DFT results

* tetragonal SrCa4Mg5 in No. 123: r2SCAN meta-GGA interband part of Im ε(ω) at a photon energy of 0.5 eV 14, interband part of Im ε(ω) at a photon energy of 0.75 eV 5.7, interband part of Im ε(ω) at a photon energy of 1 eV 9.9, interband part of Im ε(ω) at a photon energy of 1.25 eV 11, interband part of Im ε(ω) at a photon energy of 1.5 eV 8.3, interband part of Im ε(ω) at a photon energy of 2 eV 9.6
* tetragonal Ba2Pt4In3Sn in No. 115: r2SCAN meta-GGA interband part of Im ε(ω) at a photon energy of 3 eV 7.3, interband part of Im ε(ω) at a photon energy of 5 eV 5.7
* tetragonal Ta8Au in No. 139: r2SCAN meta-GGA interband part of Im ε(ω) at a photon energy of 3 eV 14, interband part of Im ε(ω) at a photon energy of 5 eV 14
* monoclinic Cu2Au8In in No. 12: r2SCAN meta-GGA interband part of Im ε(ω) at a photon energy of 0.5 eV 101, interband part of Im ε(ω) at a photon energy of 0.75 eV 35, interband part of Im ε(ω) at a photon energy of 1 eV 17, interband part of Im ε(ω) at a photon energy of 1.25 eV 11, interband part of Im ε(ω) at a photon energy of 1.5 eV 6.0, interband part of Im ε(ω) at a photon energy of 2 eV 5.4
* orthorhombic SrRhCd2 in No. 63: r2SCAN meta-GGA interband part of Im ε(ω) at a photon energy of 0.5 eV 61, interband part of Im ε(ω) at a photon energy of 0.75 eV 46, interband part of Im ε(ω) at a photon energy of 1 eV 27, interband part of Im ε(ω) at a photon energy of 1.25 eV 26, interband part of Im ε(ω) at a photon energy of 1.5 eV 23, interband part of Im ε(ω) at a photon energy of 2 eV 14
* hexagonal Sr2Ga3Si in No. 187: r2SCAN meta-GGA interband part of Im ε(ω) at a photon energy of 3 eV 17, interband part of Im ε(ω) at a photon energy of 5 eV 6.1
* La3NiPt2Sn3 in P-62m: r2SCAN meta-GGA interband part of Im ε(ω) at a photon energy of 0.5 eV 40, interband part of Im ε(ω) at a photon energy of 0.75 eV 43, interband part of Im ε(ω) at a photon energy of 1 eV 37, interband part of Im ε(ω) at a photon energy of 1.25 eV 26, interband part of Im ε(ω) at a photon energy of 1.5 eV 31, interband part of Im ε(ω) at a photon energy of 2 eV 19
* orthorhombic CaAlAs in No. 62: r2SCAN meta-GGA interband part of Im ε(ω) at a photon energy of 3 eV 16, interband part of Im ε(ω) at a photon energy of 5 eV 9.0
* MgRhGe4 in I4/mcm: r2SCAN meta-GGA interband part of Im ε(ω) at a photon energy of 0.5 eV 75, interband part of Im ε(ω) at a photon energy of 0.75 eV 41, interband part of Im ε(ω) at a photon energy of 1 eV 33, interband part of Im ε(ω) at a photon energy of 1.25 eV 30, interband part of Im ε(ω) at a photon energy of 1.5 eV 27, interband part of Im ε(ω) at a photon energy of 2 eV 23
* hexagonal CeRh3B2 in No. 191: r2SCAN meta-GGA interband part of Im ε(ω) at a photon energy of 0.5 eV 29, interband part of Im ε(ω) at a photon energy of 0.75 eV 26, interband part of Im ε(ω) at a photon energy of 1 eV 42, interband part of Im ε(ω) at a photon energy of 1.25 eV 34, interband part of Im ε(ω) at a photon energy of 1.5 eV 27, interband part of Im ε(ω) at a photon energy of 2 eV 19
* KPdF6 in R-3m: r2SCAN meta-GGA interband part of Im ε(ω) at a photon energy of 0.5 eV 0.41, interband part of Im ε(ω) at a photon energy of 0.75 eV 0.21, interband part of Im ε(ω) at a photon energy of 1 eV 1.2, interband part of Im ε(ω) at a photon energy of 1.25 eV 2.1, interband part of Im ε(ω) at a photon energy of 1.5 eV 1.6, interband part of Im ε(ω) at a photon energy of 2 eV 1.3
* tetragonal Y5MgAu4 in No. 123: r2SCAN meta-GGA interband part of Im ε(ω) at a photon energy of 0.5 eV 63, interband part of Im ε(ω) at a photon energy of 0.75 eV 45, interband part of Im ε(ω) at a photon energy of 1 eV 29, interband part of Im ε(ω) at a photon energy of 1.25 eV 15, interband part of Im ε(ω) at a photon energy of 1.5 eV 11, interband part of Im ε(ω) at a photon energy of 2 eV 8.6
* hexagonal CaRh2Al9 in No. 191: r2SCAN meta-GGA interband part of Im ε(ω) at a photon energy of 0.5 eV 12, interband part of Im ε(ω) at a photon energy of 0.75 eV 20, interband part of Im ε(ω) at a photon energy of 1 eV 18, interband part of Im ε(ω) at a photon energy of 1.25 eV 16, interband part of Im ε(ω) at a photon energy of 1.5 eV 25, interband part of Im ε(ω) at a photon energy of 2 eV 33
* ScCo4Ru in F-43m: r2SCAN meta-GGA interband part of Im ε(ω) at a photon energy of 0.5 eV 85, interband part of Im ε(ω) at a photon energy of 0.75 eV 69, interband part of Im ε(ω) at a photon energy of 1 eV 62, interband part of Im ε(ω) at a photon energy of 1.25 eV 35, interband part of Im ε(ω) at a photon energy of 1.5 eV 30, interband part of Im ε(ω) at a photon energy of 2 eV 30
* Cu2PtAl in I-4m2: r2SCAN meta-GGA interband part of Im ε(ω) at a photon energy of 3 eV 8.3, interband part of Im ε(ω) at a photon energy of 5 eV 6.1
* monoclinic Sr3Zn2Si2 in No. 12: r2SCAN meta-GGA interband part of Im ε(ω) at a photon energy of 3 eV 9.3, interband part of Im ε(ω) at a photon energy of 5 eV 5.6
* tetragonal MgAu5Ge in No. 123: r2SCAN meta-GGA interband part of Im ε(ω) at a photon energy of 0.5 eV 70, interband part of Im ε(ω) at a photon energy of 0.75 eV 50, interband part of Im ε(ω) at a photon energy of 1 eV 37, interband part of Im ε(ω) at a photon energy of 1.25 eV 18, interband part of Im ε(ω) at a photon energy of 1.5 eV 13, interband part of Im ε(ω) at a photon energy of 2 eV 10
* orthorhombic BaAu2Zn in No. 62: r2SCAN meta-GGA interband part of Im ε(ω) at a photon energy of 3 eV 8.3, interband part of Im ε(ω) at a photon energy of 5 eV 5.5
* Mg2CuAu4Sn in R-3m: r2SCAN meta-GGA interband part of Im ε(ω) at a photon energy of 3 eV 8.1, interband part of Im ε(ω) at a photon energy of 5 eV 3.6
* Ba2B12H12 in Fm-3: r2SCAN meta-GGA interband part of Im ε(ω) at a photon energy of 3 eV 0.45, interband part of Im ε(ω) at a photon energy of 5 eV 0.30
* hexagonal Hf4SnC2Te in No. 187: r2SCAN meta-GGA interband part of Im ε(ω) at a photon energy of 3 eV 12, interband part of Im ε(ω) at a photon energy of 5 eV 11
* orthorhombic Zr6AgC4 in No. 63: r2SCAN meta-GGA interband part of Im ε(ω) at a photon energy of 0.5 eV 61, interband part of Im ε(ω) at a photon energy of 0.75 eV 43, interband part of Im ε(ω) at a photon energy of 1 eV 32, interband part of Im ε(ω) at a photon energy of 1.25 eV 22, interband part of Im ε(ω) at a photon energy of 1.5 eV 14, interband part of Im ε(ω) at a photon energy of 2 eV 13
* rhombohedral LaTa2Ni9 in No. 166: r2SCAN meta-GGA interband part of Im ε(ω) at a photon energy of 0.5 eV 111, interband part of Im ε(ω) at a photon energy of 0.75 eV 77, interband part of Im ε(ω) at a photon energy of 1 eV 69, interband part of Im ε(ω) at a photon energy of 1.25 eV 52, interband part of Im ε(ω) at a photon energy of 1.5 eV 44, interband part of Im ε(ω) at a photon energy of 2 eV 29
* orthorhombic Ca3Ir2Cu2Si4 in No. 71: r2SCAN meta-GGA interband part of Im ε(ω) at a photon energy of 0.5 eV 23, interband part of Im ε(ω) at a photon energy of 0.75 eV 24, interband part of Im ε(ω) at a photon energy of 1 eV 26, interband part of Im ε(ω) at a photon energy of 1.25 eV 32, interband part of Im ε(ω) at a photon energy of 1.5 eV 22, interband part of Im ε(ω) at a photon energy of 2 eV 14